LDA gives trigonal TaNbCr2C2 (space group P3m1) a DOS within ~0.4 eV of EF of 0.523 states/eV per atom.

LDA (VWN) gives trigonal MnSeS (space group P3m1) (1/1 superlattice) a DOS within ~0.4 eV of EF of 0.578 states/eV per atom, a spin polarisation in the vicinity of the Fermi level of -31.54 % and a maximum spin magnetic moment on a single atom of 2.778 μB.

PBEsol gives cubic Ti6AgAu (space group F4132) (2/2 superlattice) a DOS within ~0.4 eV of EF of 1.149 states/eV per atom.

MS-PBEl gives rhombohedral MgSc2O (space group R-3m) a DOS within ~0.4 eV of EF of 0.598 states/eV per atom.

BEEF-vdW gives Zr8MnNi (space group C2/m) (2 + 2 superlattice) a DOS within ~0.4 eV of EF of 1.178 states/eV per atom.

PBEsol predicts that trigonal Cr3Fe3N2 (space group P321) (1/1 superlattice) has a DOS within ~0.4 eV of EF of 1.135 states/eV per atom, a spin polarisation in the vicinity of the Fermi level of 2.67 % and a maximum spin magnetic moment on a single atom of 1.711 μB.

PBEsol gives orthorhombic Fe2CuCo2NiCdGa (space group Pmm2) (1/1 superlattice) a DOS within ~0.4 eV of EF of 0.725 states/eV per atom, a spin polarisation in the vicinity of the Fermi level of -47.75 % and a maximum spin magnetic moment on a single atom of 2.840 μB.

r²SCAN gives tetragonal NbNi (space group P4/mmm) a DOS within ~0.4 eV of EF of 0.873 states/eV per atom.

LDA gives monoclinic CoGe (space group C2/m) a DOS within ~0.4 eV of EF of 0.687 states/eV per atom.

HISS gives hexagonal MnCrB4 (space group P6/mmm) (2/2 superlattice) a DOS within ~0.4 eV of EF of 0.135 states/eV per atom, a spin polarisation in the vicinity of the Fermi level of 21.20 % and a maximum spin magnetic moment on a single atom of 3.217 μB.

r²SCAN gives tetragonal BaSrGa6Al2 (space group P4mm) (1/1 superlattice) a DOS within ~0.4 eV of EF of 0.260 states/eV per atom.

r2SCAN+rVV10 gives CoNi3Se2S2 (space group Cmm2) (1 + 1 superlattice) a DOS within ~0.4 eV of EF of 0.669 states/eV per atom, a spin polarisation in the vicinity of the Fermi level of 27.69 %, a maximum spin magnetic moment on a single atom of 1.538 μB and an orbital magnetic moment of the most magnetic element of 0.055 μB.

vdW-DF3-opt1 predicts that trigonal Sc3Bi2Te (space group P-3m1) has a DOS within ~0.4 eV of EF of 0.495 states/eV per atom.

HSE06 predicts that orthorhombic Ti6SnGeN2 (space group Amm2) (1/1 superlattice) has a DOS within ~0.4 eV of EF of 0.425 states/eV per atom.

vdW-DF2 predicts that tetragonal BaMg2CuIn (space group I4mm) has a DOS within ~0.4 eV of EF of 0.747 states/eV per atom.

rVV10 predicts that rhombohedral NbSeS (space group R3m) (2/2 superlattice) has a DOS within ~0.4 eV of EF of 0.747 states/eV per atom, a Voigt–Reuss–Hill shear modulus of 24.47 GPa, an aggregate Young's modulus Y (VRH) of 62.96 GPa, an elastic modulus C11 of 149.9 GPa, an elastic modulus C12 of 53.36 GPa and an elastic modulus C13 of 13.23 GPa.

r²SCAN predicts that tetragonal Zn3Co (space group I4/mmm) has a DOS within ~0.4 eV of EF of 0.615 states/eV per atom.

SCAN predicts that cubic Y2PdAg (space group Fm-3m) has a DOS within ~0.4 eV of EF of 0.627 states/eV per atom.

revTPSS predicts that tetragonal NbRu2Ti (space group P4/mmm) has a DOS within ~0.4 eV of EF of 1.117 states/eV per atom.

PBEsol predicts that orthorhombic La2Y2Mg2AlGa (space group Pma2) (2/2 superlattice) has a DOS within ~0.4 eV of EF of 0.787 states/eV per atom.

vdW-DF-cx predicts that tetragonal AgAuIn4 (space group P4/mbm) (2/2 superlattice) (remark: doubtful) has a DOS within ~0.4 eV of EF of 0.351 states/eV per atom.

HSE06 predicts that monoclinic In2Te (space group C2/m) has a DOS within ~0.4 eV of EF of 0.309 states/eV per atom.

HISS gives beta-NiMn a DOS within ~0.4 eV of EF of 0.119 states/eV per atom, a spin polarisation in the vicinity of the Fermi level of 99.55 % and a maximum spin magnetic moment on a single atom of 4.142 μB.

PBEsol predicts that trigonal VMo2 (space group P-3m1) has a DOS within ~0.4 eV of EF of 0.608 states/eV per atom, a Voigt–Reuss–Hill shear modulus of 108.5 GPa, an aggregate Young's modulus Y (VRH) of 285.4 GPa, an elastic modulus C11 of 391.5 GPa, an elastic modulus C12 of 177.5 GPa and an elastic modulus C13 of 198.5 GPa.

HISS predicts that Heusler FeCo2Ge (space group Fm-3m) has a DOS within ~0.4 eV of EF of 0.150 states/eV per atom, a spin polarisation in the vicinity of the Fermi level of 43.99 % and a maximum spin magnetic moment on a single atom of 3.360 μB.

PBEsol+SOC gives cubic TiNbCo4 (space group F-43m) (1/1 superlattice) a DOS within ~0.4 eV of EF of 1.568 states/eV per atom, a maximum spin magnetic moment on a single atom of 0.401 μB and a maximum absolute site-resolved orbital moment m_orb of 0.025 μB.

revTPSS predicts that LiMgIr4Sn4 (space group Pmm2) (1 + 1 superlattice) has a DOS within ~0.4 eV of EF of 0.412 states/eV per atom.

MGGAC predicts that tetragonal NbSiAs (space group P4/nmm) has a DOS within ~0.4 eV of EF of 0.224 states/eV per atom.

r2SCAN+SOC predicts that monoclinic TiIr2 (space group C2/m) has a DOS within ~0.4 eV of EF of 0.565 states/eV per atom.

PBEsol gives CrFeNi8 (space group P4/m) (1 + 1 superlattice) (remark: doubtful) a DOS within ~0.4 eV of EF of 1.370 states/eV per atom, a spin polarisation in the vicinity of the Fermi level of -29.87 % and a maximum spin magnetic moment on a single atom of 2.586 μB.

r²SCAN gives tetragonal Ta2Rh2CuAu (space group P4mm) (2/2 superlattice) a DOS within ~0.4 eV of EF of 0.550 states/eV per atom.

TPSS predicts that A15 V3Sn (space group Pm-3n) has a DOS within ~0.4 eV of EF of 1.364 states/eV per atom.